DFT results

Compound & Symmetry & Case & Theory & Remark & Result \\
\hline
GeSe & - & Sb on the Ge site in a sheet, 1 in every 16 substituted & revPBE & doubtful & net spin moment of the cell 0.500 μB; largest spin moment on one atom 0.190 μB \\
monoclinic KH2N & P2_1/m & neutral N interstitial, 32-atom host supercell & PBE & - & net spin moment of the cell 1 μB; largest spin moment on one atom 0.299 μB \\
rutile HfO2 & P4_2/mnm & C on the O site, 1 in every 16 substituted & WC & - & net spin moment of the cell 2 μB; largest spin moment on one atom 1.418 μB \\
trigonal In4TeSe2S & P3m1 & Sb on the Se site (site 2 of 2), 1 in every 8 substituted & PBE+D3(BJ) & doubtful & net spin moment of the cell 0.450 μB; largest spin moment on one atom 0.040 μB \\
6H-SiC & P6_3mc & neutral Cu interstitial, 48-atom host supercell & WC & doubtful & net spin moment of the cell 0.225 μB; largest spin moment on one atom 0.011 μB \\
tetragonal TiVFe2 & P4/mmm & Sc on the Ti site, 25% Sc doping, +1% biaxial strain in the (001) plane & AM05 & - & net spin moment of the cell 2.017 μB; largest spin moment on one atom 0.395 μB \\
trigonal Zn6S5Se & P3m1 & P on the S site (site 5 of 5), 1 in every 20 substituted & PBEsol & doubtful: the moment doesn't fit the electron count, so bands are partly filled on this k-mesh & net spin moment of the cell 0.524 μB; largest spin moment on one atom 0.080 μB \\
monoclinic Li2Mn3NbO8 & C2/m & Ge on the Mn site (site 2 of 2), 1 in every 6 substituted & r2SCAN & doubtful: the cell isn't fully relaxed & net spin moment of the cell 11 μB; largest spin moment on one atom 4.397 μB \\
tetragonal HfZrSe4 & I-4m2 & neutral Zr vacancy defect, 30-atom host supercell & PBE & - & net spin moment of the cell 0.000 μB; largest spin moment on one atom 0.000 μB \\
trigonal WMoS2Te2 & P3m1 & neutral Te vacancy defect (next to 3 Mo), 24-atom host supercell & rev-vdW-DF2 & doubtful & net spin moment of the cell 0.125 μB; largest spin moment on one atom 0.038 μB \\
orthorhombic LaTaO4 & - & Hf on the Ta site, 1 in every 4 substituted & PBEsol & - & net spin moment of the cell 0.998 μB; largest spin moment on one atom 0.090 μB \\
trigonal MgZn3S4 & P3m1 & neutral Zn vacancy defect (site 1 of 3), 32-atom host supercell & r2SCAN & doubtful: the moment doesn't fit the electron count, so bands are partly filled on this k-mesh & net spin moment of the cell 1.799 μB; largest spin moment on one atom 0.254 μB \\
Pb2ZrTiO6 & Pmm2 & Ta substituting for Zr, 1 in 4 & AM05 & doubtful & net spin moment of the cell 0.082 μB; largest spin moment on one atom 0.018 μB \\
Ti2N2ClBr & Pmm2 & S substituting for Br, 1 in 4 & r2SCAN & doubtful: the moment doesn't fit the electron count, so bands are partly filled on this k-mesh & net spin moment of the cell 0.750 μB; largest spin moment on one atom 0.298 μB \\
4H-ZnS & - & In on the Zn site (site 2 of 2), 25% In-doped & RPBE & doubtful: the moment doesn't fit the electron count, so bands are partly filled on this k-mesh & net spin moment of the cell 0.714 μB; largest spin moment on one atom 0.263 μB \\
Ba2ZrTiO6 & Fm-3m & neutral Ba vacancy, 40-atom cell & PBE & doubtful: the moment doesn't fit the electron count, so bands are partly filled on this k-mesh & net spin moment of the cell 0.665 μB; largest spin moment on one atom 0.033 μB \\
ZrTiS3Se & P3m1 & P substituting for Se, 1 in 4 & r2SCAN+D3(BJ) & doubtful & net spin moment of the cell 0.312 μB; largest spin moment on one atom 0.079 μB \\
cubic CsRbKCrF6 & F-43m & neutral Cs antisite on the Rb site, 40-atom host supercell & r2SCAN & - & net spin moment of the cell 12 μB; largest spin moment on one atom 2.846 μB \\
tetragonal HfTiO4 & I-4m2 & neutral H interstitial, 30-atom host supercell & PBE & - & net spin moment of the cell 1 μB \\
tetragonal RbMnSb & P4/nmm & neutral Sb vacancy defect, (001) biaxial strain ε = -1.5% (indexed on the ordered crystal's axes), 24 atoms per cell & PBEsol & doubtful & net spin moment of the cell 0.333 μB; largest spin moment on one atom 3.852 μB \\
rhombohedral TiVO3 & R-3 & Mn on the vanadium site, 1 in every 8 substituted & PBEsol & - & net spin moment of the cell 2 μB; largest spin moment on one atom 3.717 μB \\
trigonal Hg6Se5Te & P3m1 & neutral Hg vacancy defect (site 3 of 6), 36-atom host supercell & r2SCAN+D3(BJ)-ATM & doubtful & net spin moment of the cell 0.001 μB \\
SnGe2O6 & C2 & Bi substituting for Sn, 1 in 4 & PBEsol & - & net spin moment of the cell 1 μB; largest spin moment on one atom 0.172 μB \\
tetragonal Li4BaP2 & I4_1/amd & neutral Li antisite on the P site, 28-atom host supercell & PBE & doubtful & net spin moment of the cell 0.443 μB; largest spin moment on one atom 0.084 μB \\